First-principles data

crystal; symmetry; case; functional; remark; result
amorphous SiO2 with 4.1 OH per nm²; -; "band of the Si-O stretch of OH bonded to Si (mixed with the Si-O stretch of O bonded to Hf and Si; 2 modes per cell) at the reacting site after the step O-H* + O-Hf(C5H5)(NMe2)2* → (O)2Hf(C5H5)(NMe2)* + HNMe2 (earlier: HfCp(NMe2)3 binds at O-H and loses NMe2 as HNMe2), 1.5 nm² cell"; r2SCAN+rVV10; "such values missed their lab check in r2SCAN+rVV10; one small patch, and a learned potential made the glass; the product may have lower forms"; "harmonic wavenumber (intensity-weighted mean) 974 cm-1; harmonic wavenumber with D in place of H 973 cm-1"
the reaction Al(CH3)3I* + Cu* → Al(CH3)2I* + Cu(CH3)* on Al/Cu-terminated θ-CuAl2(101); -; -; harmonic transition-state theory on r2SCAN+rVV10//rev-vdW-DF2; "the same calculation in rev-vdW-DF2 missed its lab check on barriers; the saddle is only one stage's, and another may be higher; DFT didn't follow the whole path"; "log10 of the forward rate constant in s⁻¹ (200 °C, per site at unit coverages) 6.1; log10 of the forward rate constant in s⁻¹ (300 °C, per site at unit coverages) 7.1; log10 of the forward rate constant in s⁻¹ (400 °C, per site at unit coverages) 7.9"
product complex of the gas-phase protolysis Al(CH3CH(CH3)O)(CH3)2 + CH3OH → Al(CH3O)(CH3)2 + CH3CH(CH3)OH; -; multiplicity: singlet; ωB97X-D3(BJ); -; "entropy at 298 K and 1 bar relative to the separated reactants -173.9 J/(mol K); total Hirshfeld charge on the first reactant's atoms 0.10 e"
Ga(OH)2(H2O)-AsH2 + H2O2 reaction in water (Ga–As bond oxidation, cluster model of GaAs); -; with 3 extra water molecules treated explicitly, 1 mol L⁻¹ etchant, oxidation via a multistep mechanism; ωB97M-V/SMD//B3LYP-D4; "this method missed its lab check; probably too high, as this functional overestimates saddles with a long O-O bond; includes the metal's uptake of water; the metal may hold too few waters"; Gibbs energy of the second transition state relative to the separated reactants (Ga-O forms, As-O forms, Ga-As breaks and O-O breaks, 25 °C) 118.8 kJ/mol
Ca-doped InSb (F-43m, 4.5×10²⁰ cm⁻³, 3.12% of In sites substituted); -; ordered doping with neutral centers, lattice parameters constrained to undoped r2SCAN+rVV10 values, excluding spin-orbit coupling; TASK on r2SCAN geometries; not checked against measurements; Fermi level below the valence band edge (undoped host with as many holes in jellium) 0.210 eV
NiAl; #221; shear plane (110), shear direction [1-10], remaining stresses zero; DFT (PBEsol); "not checked against measurements; in r2SCAN an instability sets in before the peak"; engineering shear strain at the peak stress 54.2 %
normal spinel MgAl2O4; -; ruthenium incorporated on the magnesium sublattice; hybrid DFT (HSE06); "the carriers may be the host's own; a charge may not be stable"; highest stable charge 3 e
B3 AlAs; -; tin incorporated on the aluminum sublattice, lowest formation energy configuration for each q; DFT (r2SCAN); not checked against measurements; isotropic principal value of the elastic dipole (positive if it expands the crystal) (charge +1, Fermi level at the valence band top) 4.7 eV
wurtzite ZnO; #186; defect pair of magnesium incorporated on the zinc sublattice and tin incorporated on the zinc sublattice, charge +1, spin 1/2, about Cs symmetry, nucleus: Mg with 4 O at 1.94 to 2.02 Å, part of the defect, 3.3 Å from the atom with the most spin; PBEsol on HSE06 geometries; probably depends on the cell's size; "quadrupole coupling eQVzz/h of ²⁵Mg 7.54 MHz; net spin on the atom (in its Voronoi cell) 0.005 electrons"
Al-N bond breaking by H3PO4(aq) in AlN modeled as an Al(OH)F(H2O)-NHAl(OH)2(H2O) cluster; -; 3 additional explicit water molecules, 1 M etchant, pathway in which the metal first binds the incoming group; ωB97M-V/C-PCM//B3LYP-D4; "this method missed its lab check; the change with temperature is unreliable; rough, as its top isn't a saddle; the metal has fewer neighbors than in many solids, so may react far more easily than its film; the metal may hold too few waters; ωB97M-V's barriers on metals are below measured ones; forms with a further bridge, which can be much lower, were left out"; "log10 of the Eyring rate per bond in s⁻¹ (80 °C, 1 mol/L of etchant) 3.0; log10 of the Eyring rate per bond in s⁻¹ (160 °C, 1 mol/L of etchant) 5.0"
amorphous ternary oxide containing gallium and zinc in a mole ratio of 2 to 1; -; O atom (bonded to 1 Ga and 2 Zn at 1.81 to 2.03 Å), no defects, quench #6; HSE06 on r2SCAN geometries; "such values missed their lab check; a learned potential made the glass"; quadrupole coupling C_Q of ¹⁷O 4.12 MHz
Ru2Al3; I4/mmm; Au migration by the vacancy mechanism, on Ru's site, paired with a vacancy of Ru; DFT (r2SCAN); -; "Bader charge of Au (in the lowest state) -2.42 e; magnetic moment of Au (in the lowest state) 0 μB; relaxation volume (in the lowest state) 2.7 Å³; shortest Au-Al distance (in the lowest state) 2.60 Å; shortest Au-Ru distance (in the lowest state) 2.93 Å"
ZnTe; #216; tin incorporated on the zinc sublattice, neutral, off-site Sn, vacancy–interstitial-like, defect concentration 1×10²⁰ cm⁻³; r2SCAN + T-matrix and Boltzmann transport; this method missed its lab check; "lattice thermal conductivity at 300 K (with only the defect's mass change) 16.4 W/(m K); lattice thermal conductivity at 300 K (with only the defect's force-constant change) 8.62 W/(m K)"
glassy Ga2O3; -; reaction Ga-O + H2 → Ga-H + H-O of one molecule with one Ga-O bond, attack on the Ga of an GaO4 unit at one 1.79 Å bond chosen for a low saddle point, leaving O shared by 2 Ga with a bridging angle of 103°; r2SCAN on r2SCAN+rVV10 geometries; "not checked against measurements; a learned potential made the glass; other bonds change too; the search is unsure in glasses with a metal; includes a lasting rearrangement of the glass"; energy of the molecule beside the bond before it reacts (relative to the free gas and the empty glass) 0.23 eV
theta-Al2O3; #12; defect pair of silicon incorporated on the aluminum sublattice and hydrogen at an interstitial site, charge +1, spin 1/2, on the Al site with 4 O at a mean 1.77 Å, about C1 symmetry, nucleus: O with 3 Al at 1.76 to 1.86 Å, 2.27 Å from the atom with the most spin; r2SCAN on HSE06 geometries; this charge is never the stable one; "quadrupole coupling eQVzz/h of ¹⁷O 2.84 MHz; net spin on the atom (in its Voronoi cell) 0.031 electrons"
interstitial O near the interface of SiO2 on Si0.75Ge0.25(110) strained to Si; -; 8.7 Å into the Si0.75Ge0.25 from interface 1, bonded to 2 Si at charge 0; TASK; "one site in one model; shallow levels aren't counted"; stable charge across the gap of Si0.75Ge0.25 0.00 e
gaseous Rh(C5Me5)(CO)2; -; name: dicarbonyl(pentamethylcyclopentadienyl)rhodium; G0W0@ωB97X-D3(BJ)//ωB97X-D3(BJ); not checked against measurements; "binding energy of occupied level 1 (counted from the highest, with levels of like energy grouped) 6.8 eV; binding energy of occupied level 2 (counted from the highest, with levels of like energy grouped) 8.0 eV; binding energy of occupied level 3 (counted from the highest, with levels of like energy grouped) 8.8 eV; binding energy of occupied level 4 (counted from the highest, with levels of like energy grouped) 9.0 eV; binding energy of occupied level 5 (counted from the highest, with levels of like energy grouped) 9.7 eV; binding energy of occupied level 6 (counted from the highest, with levels of like energy grouped) 9.8 eV"
gaseous SnCl4(NMe3); -; name: tetrachloro(trimethylamine)tin; G0W0@ωB97X-D3(BJ)//ωB97X-D3(BJ); not checked against measurements; "binding energy of occupied level 8 (counted from the highest, with levels of like energy grouped) 14.2 eV; binding energy of occupied level 9 (counted from the highest, with levels of like energy grouped) 14.5 eV; binding energy of occupied level 10 (counted from the highest, with levels of like energy grouped) 15.4 eV; binding energy of occupied level 11 (counted from the highest, with levels of like energy grouped) 16.4 eV; binding energy of occupied level 12 (counted from the highest, with levels of like energy grouped) 17.2 eV; binding energy of occupied level 13 (counted from the highest, with levels of like energy grouped) 18.1 eV"
otherwise unpassivated InN(10-10) surface; -; "reaction In(CH3)2* → InCH3* + CH3* (decomposition of an adsorbed fragment; the group's CH3 moves to a surface In atom that is three or more bonds from its site, and its In atom bonds to a surface N atom that is two bonds from its site) at two bonded surface atoms (In-H and N-In(CH3)2), periodic surface cell, 1.61 nm²"; r2SCAN+rVV10; the surface rearranged as it relaxed; "length of the new C-In bond in the product 2.18 Å; length of the new In-N bond in the product 2.17 Å"
W((CH3)3CN)2(N(CH3)2)2 adsorbed on Si-terminated tetragonal WSi2(112); -; -; optB88-vdW//rev-vdW-DF2; the same calculation in rev-vdW-DF2 missed its lab check; adsorption energy (negative if bound) -3.26 eV
adsorbate-free W(110); -; C atom (bonded to 3 H and C) of intact adsorbed BuNH2, surface coverage 0.88 nm⁻²; RPBE ΔSCF on r2SCAN+rVV10 geometries; "its lab check passed, but had no case like this; the hole is probably overscreened in this small cell"; core-level C 1s binding energy (from the Fermi level, calibrated to one measured line) 284.89 eV
reaction Zr(cyclo[CCHCHCHCH])Cl3* → ZrCl3* + cyclo[CCHCHCHCH]* on Si-terminated ZrSi2(021) (axes c < a < b); -; -; harmonic transition-state theory on r2SCAN+rVV10//rev-vdW-DF2; "the same calculation in rev-vdW-DF2 missed its lab check on barriers; close to its periodic image, so may depend on the cell's size; DFT didn't follow the whole path"; "log10 of the forward rate constant in s⁻¹ (200 °C) 0.9; log10 of the forward rate constant in s⁻¹ (300 °C) 2.9; log10 of the forward rate constant in s⁻¹ (400 °C) 4.2; log10 of the backward rate constant in s⁻¹ (300 °C, per site at unit coverages) 2.3"
oxygen vacancy near the interface of silicon (110) with SiO2; -; distance to interface 1 = 5.1 Å, in a-SiO2, Si coordination number 2; TASK; "one site in one model; shallow levels aren't counted"; stable charge across the gap of Si 0.00 e
monoclinic ZrO2; P21/c; Si on Zr's site next to Sr on Zr's site, charge -1, spin 1/2, about C1 symmetry, nucleus: O with 3 Zr at 2.03 to 2.14 Å, 2.68 Å from the atom with the most spin; hybrid DFT (HSE06); this charge is never the stable one; "principal ¹⁷O hyperfine value (smallest in size) -1.74 MHz; principal ¹⁷O hyperfine value (middle in size) -1.82 MHz; principal ¹⁷O hyperfine value (largest in size) -17.5 MHz; core-polarization part of the isotropic ¹⁷O hyperfine coupling 4.22 MHz"
monoclinic HfO2; #14; arsenic incorporated on the oxygen sublattice, 3-fold O site, q = +1, relaxed to an off-site As_i–V_O-like geometry, no phonon–carrier scattering, defect density 1e20 cm⁻³, BTE-RTA at 300 K; HSE06 (partly with r2SCAN force constants) + T-matrix and Boltzmann transport; "the same calculation in r2SCAN missed its lab check on dopants that give free carriers; the defect's scattering is probably a little low; the host's anharmonic force constants fit less well than usual"; "phonon frequency (below which 50% of the heat is carried) 2.2 THz; phonon mean free path (below which 50% of the heat is carried) 27 nm"
adsorbed Mo monomer on compressively strained Al(111) (3%, biaxial); -; -; r2SCAN+rVV10; "the adatom is metastable, as it's lower once it enters or rearranges the surface; functionals disagree on its spin"; "distance to the nearest Al atom (at its lowest site) 2.30 Å; height above the clean surface's outermost atom (at its lowest site) 1.59 Å; magnitude of its Hirshfeld spin moment (at its lowest site) 1.32 μB"
the gas-phase protolysis SiCl(CH3)3 + PH3 → CH3Si(CH3)2PH2 + HCl; -; -; PBE0-D3(BJ)//ωB97X-D3(BJ); -; reaction enthalpy at 298 K 85.1 kJ/mol
Si; Fd-3m; interstitial Pt at the 90° Shockley partial, Burgers vector 1/6⟨112⟩, line along ⟨110⟩, glide plane (111), core structure: glide set, with the double-period reconstruction, one defect per 15.4 Å of line; DFT (r2SCAN); this method missed its lab check; binding energy to the dislocation (positive if they attract, charge 0) 1.23 eV
rock-salt MgO; -; lead incorporated on the magnesium sublattice, uncharged; r2SCAN + T-matrix; not checked against measurements; lowest resonant phonon-scattering frequency (sharp or broad, from the scattering phase shifts) 3.0 THz
H-terminated GaN(000-1); -; "reaction Zn(C2H5)2(g) + H* → ZnC2H5* + C2H6(g) (exchange with a surface group; the molecule's C atom bonds to the surface group's H atom, and the rest of the molecule stays on the surface) at a surface N atom, 0.75 ML H coverage, 1.05 nm² surface cell"; ωB97M-V//r2SCAN+rVV10; not checked against measurements; "activation barrier (from the adsorbed state) 1.30 eV; transition-state energy (relative to the separated reactants) 0.00 eV; reverse barrier (from the adsorbed products) 1.19 eV; overall barrier (largest rise from any state to a later one, desorption included) 1.30 eV"
vacant N site near the boundary between Al2SiO5 and GaN(0001); -; 1.5-Å depth in GaN relative to interface 1, (0001) (Ga-polar) GaN face adjoining Al2SiO5, bonded to 4 Ga atoms; hybrid DFT (HSE06); "one site in one model; the defect moves or rebonds away from this site"; "net spin moment (charge state +2) 1 μB; shortest distance across the vacancy, Ga-Ga (charge state +2) 3.21 Å; largest Hirshfeld spin of one atom, on Ga (charge state +2) 0.47 μB"
amorphous ternary oxide containing gallium and zinc in a mole ratio of 1 to 2; -; "O atom (bonded to 2 Ga and 1 Zn; 3.23 Å from the defect) at interstitial H (charge +1; as a hydroxyl; nearest metals Ga at 2.3 Å, Zn at 2.4 Å, Ga at 2.4 Å, Ga at 2.6 Å and Zn at 2.7 Å)"; HSE06 on r2SCAN geometries; "such values missed their lab check; a learned potential made the glass"; quadrupole coupling C_Q of ¹⁷O 5.88 MHz